* Y3AgIn5 (P31m), neutral H interstitial, 27-atom cell: DFT (PBEsol) electronic DOS in a window of about ±0.4 eV centered on the Fermi energy 0.436 states/eV per atom
* Mg₃Ir₂Cu (Cmmm): DFT (PBEsol) electronic DOS in a window of about ±0.2 eV centered on the Fermi energy 0.238 states/eV per atom
* InAl₂Ga₂Sb₅ (Imm2): MACE-MPA-0+D3(BJ) (machine-learned potential) arithmetic mean of the Voigt and Reuss shear moduli 23.81 GPa, Young's modulus (Voigt–Reuss–Hill average) 62.33 GPa, maximum zone-centre vibrational frequency of the computational cell 301.0 1/cm, mixing enthalpy with respect to Imm2 InAl₄Sb₅ and Imm2 InGa₄Sb₅ -0.766 meV per atom, Poisson's ratio (Hill) 0.309, hardness (Vickers, empirical estimate) 3.596 GPa
* Ta3Mo2 (I4/mmm), neutral Mo vacancy, 25-atom cell: DFT (r2SCAN) average nearest-neighbor outward relaxation at the defect site -0.037 Å, largest displacement magnitude among host-lattice atoms 0.048 Å
* ReMoB₄ (Cm): DFT (r2SCAN) lattice parameter along the a axis 5.206 Å, unit cell dimension b 3.004 Å, length of lattice vector c 7.131 Å, ρ 9.992 g cm⁻³, mean nearest-neighbour distance 1.930 Å, mean bond length at the Re site for 10-fold coordination 2.329 Å
* (100)-oriented Ag₃Zn₄Al₄ surface (P1̄), 14.1 Å thick layer: vdW-DF-cx (remark: doubtful: it includes the strain energy of another functional's geometry) surface formation energy 1.4 J m-2
* YMoN3 (P21/m), (110) surface, 6.0 Å film: mBEEF E_vac − E_CBM 3.9 eV
* TiGa (I41/amd), (001) surface, 4.8 Å film: DFT (r2SCAN) surface formation energy 1.5 J m-2